Computed values

Compound  Symmetry  Theory  Direct-transition absorption onset at α = 10 × 10⁴ cm⁻¹ [eV]  α_direct at λ = 589 nm [per μm]  Ideal PCE at 0.5 μm absorber thickness (direct transitions only) [%]
Rb₂SnVI₆  Fm3̄m, #225  r2SCAN+U+rVV10 shifted to the HSE06 gap  3.35  0.00  3.2